First-principles data

Within LDA, Ag3Au (space group C2/m) is found to have an electronic density of states near the Fermi level (within about 0.2 eV) of 0.244 states/eV per atom and an average Fermi velocity of 12.62 10⁵ m/s.